LiNbO3-type LiTaO<sub>3</sub>, interstitial C
functional: DFT (r2SCAN)
C–O nearest-neighbour bond length for charge +4: 1.28 angstrom
C–O nearest-neighbour bond length for charge +2: 1.43 angstrom
C–O nearest-neighbour bond length for charge 0: 1.27 angstrom
C–O nearest-neighbour bond length for charge -1: 1.34 angstrom
C–O nearest-neighbour bond length for charge -2: 1.36 angstrom

reaction Ru(chd)(CO)3(g) → Ru(s) + chd(g) + 3 CO(g), chd: 1,3-cyclohexadiene
functional: optB88-vdW//rev-vdW-DF2
remark: this method missed its lab check, putting depositions too far uphill
electronic energy change of the reaction, ΔE: 2.70 eV
Gibbs free energy of reaction at 200 °C and 1 bar partial pressure of each gas: 0.39 eV
Gibbs free energy of reaction at 300 °C and 1 bar partial pressure of each gas: -0.05 eV
Gibbs free energy of reaction at 400 °C and 1 bar partial pressure of each gas: -0.48 eV

α-cristobalite SiO<sub>2</sub>(101) slab with 4.9 single Si–OH groups per square nanometer of surface, reaction O-SiH(NMe2)2* + NH2 → O-Si(NMe2)2* + NH3 (hydrogen abstraction by a radical; following O-H* + SiH(NMe2)3 → O-SiH(NMe2)2* + HNMe2; the grafted Si is bonded to one O of the surface), cell area 1.63 nm²
functional: r2SCAN+rVV10
TS bond length of the new N-H bond: 1.62 angstrom
TS bond length of the scissile Si-H bond: 1.57 angstrom
lower limit on ν<sub>i</sub> of the TS imaginary mode: 249 cm⁻¹

the reaction SiBrI3* → SiBrI2* + I* on Si-terminated tetragonal WSi2(112)
functional: optB88-vdW//rev-vdW-DF2
remark: not checked against measurements; an adsorbate has partly split
reaction energy relative to isolated adsorbed species, without coadsorbate interactions: -0.30 eV

Ta(NtBu)(NEt2)3 adsorbed on bare bixbyite Y2O3(111), associative (non-dissociative) adsorption at 0.52 nm⁻²
functional: RPBE-D3//r2SCAN+rVV10
remark: not checked against measurements
adsorption energy E<sub>ads</sub> (negative = exothermic): -2.47 eV

short-circuited Pt(001)/BaTiO<sub>3</sub>(001)/Pt(001) capacitor with a tetragonal P4mm film, 17 cation planes thick, ending in BaO, fcc Pt strained to fit the film, abrupt single-domain model, at the interface that the polarization points toward
functional: r2SCAN+rVV10
remark: not checked against measurements
Ba(film)–Pt(electrode) contacts per unit interface area: 31.8 per nm²
length of the shortest contact between barium in the film and platinum in the electrode: 3.16 angstrom
mean contact distance between the film's barium and the electrode's platinum atoms: 3.99 angstrom

gaseous (CH3)3CNCNC(CH3)3
functional: ωB97M-V//ωB97X-D3(BJ)
remark: not checked against measurements
adiabatic ionization energy (AIE): 8.22 eV

Si(100)-(2×1), with one NH2 and one H on each dimer, and every NH2 on the same side of the row, recoil ejection of SiH from the surface, recoil group: whole SiH, direction: outward normal, Si-Si bonds to surface: 3, depth of group's Si below highest atom: 2.28 Å, cell: 1.18 nm², temperature: 0 K
functional: r2SCAN+rVV10 on r2SCAN geometries
remark: the same calculation in r2SCAN missed its lab check on differences between elements' cohesive energies
unrelaxed removal energy of neutral SiH (all atoms fixed): 7.21 eV

elementary step acac* + CH<sub>3</sub>CH<sub>2</sub>OH* -> Hacac* + CH<sub>3</sub>CH<sub>2</sub>O* on the Ni(111) surface, Hacac: acetylacetone (enol), acac: acetylacetonate
functional: harmonic transition-state theory on RPBE//rev-vdW-DF2
remark: a lower minimum lies just before the saddle
log10 k<sub>fwd</sub> (s⁻¹ per site, unit coverages) at 200 °C: 8.8
log10 k<sub>fwd</sub> (s⁻¹ per site, unit coverages) at 300 °C: 9.4
log10 k<sub>fwd</sub> (s⁻¹ per site, unit coverages) at 400 °C: 9.8

third transition state (TS3) in the mechanism by which HF breaks the Si–O bond of Si(OSiH<sub>3</sub>)<sub>3</sub>-OH (a cluster representing SiO<sub>2</sub>) in water, 3 further explicit waters, etchant at 1 mol/L, associative path; at this point: Si-O breaks
functional: B3LYP-D4/C-PCM
interatomic distance r(Si-O) for the bond to the departing group: 2.165 angstrom
imaginary-mode frequency ν<sub>i</sub> (magnitude): 73 cm⁻¹

InGaZnO<sub>4</sub> [P2/m, #10], complex of substitutional Sn on the In site and an In vacancy defect, Ga and Zn ordered in rows, charge -1, spin 1/2, on the In site with 6 O at a mean 2.19 Å and the In site with 6 O at a mean 2.19 Å, about C1 symmetry, nucleus: In with 6 O at 2.09 to 2.27 Å, 2.23 Å from the atom with the most spin
functional: r2SCAN on HSE06 geometries
remark: the isotropic part lacks core polarization
A<sub>iso</sub>(¹¹⁵In): -78.5 MHz
b(¹¹⁵In) (A∥ = a + 2b): -2.41 MHz

AlMe3 adsorbed on AlN(0001), with NH2 on three in four of the top Al atoms and NH3 on the rest, coverage 1.00 per nm², intact
functional: HSE06-D3//r2SCAN+rVV10
remark: not checked against measurements; the slab has an unscreened polarization field
adsorption energy referenced to half a gas-phase Al2Me6 dimer: -0.67 eV

gas-phase reaction HfCl4 + Si(NH2)(OSiH3)3 → Hf(NH2)Cl3 + SiCl(OSiH3)3, second reactant: a molecular model of an amino group on oxide; surface modeled: silicon oxynitride
functional: ωB97M-V//ωB97X-D3(BJ)
remark: another of the model's groups binds in the highest saddle, which may lie too low
Eckart tunnelling correction κ for the highest-energy TS at 100 °C: 1
Eckart tunnelling correction κ for the highest-energy TS at 200 °C: 1
Eckart tunnelling correction κ for the highest-energy TS at 300 °C: 1
Eckart tunnelling correction κ for the highest-energy TS at 400 °C: 1

diffusion of the interstitial C along the Σ5 (210)[001] symmetric tilt grain boundary in CsCl-type NiAl
functional: DFT (r2SCAN)
remark: not checked against measurements
defect segregation energy with respect to bulk NiAl (negative = bound): -1.97 eV

monoclinic ZrO2 [P21/c], Ar migration by the interstitial mechanism, path: the lowest for long-range travel within one plane, charge 0
functional: hybrid DFT (HSE06)
remark: not checked against measurements
lowest eigenvalue of the saddle-point elastic dipole tensor relative to the orientation-averaged ground state (positive for lattice expansion): -1.4 eV
middle principal value of the elastic dipole difference between the transition state and the orientational average of the ground state, positive for expansion: 14.2 eV
ΔP<sub>max</sub>, largest principal elastic dipole of the transition state after subtracting the orientation-averaged ground-state dipole (positive for dilatation of the crystal): 27.2 eV

interstitial O near the a-HfO<sub>2</sub>/a-In<sub>3</sub>GaZn<sub>2</sub>O<sub>8</sub> interface, 1.8 Å into the amorphous In3GaZn2O8 from interface 1, bonded to 1 Hf + 1 O at charge +2, bonded to 1 Hf + 2 Zn at charge -2
functional: hybrid DFT (HSE06)
remark: one site in one model; shallow levels aren't counted; its depth differs with its charge
equilibrium trap charge state with E<sub>F</sub> at E<sub>v</sub> of a-In<sub>3</sub>GaZn<sub>2</sub>O<sub>8</sub>: 2 e
stable charge q with the Fermi energy at the amorphous In<sub>3</sub>GaZn<sub>2</sub>O<sub>8</sub> conduction-band edge: -2 e